DFT results

With HSE06, we obtain for K2Na2BaP2 (No. 166) a theoretical least direct gap of 1.63 eV.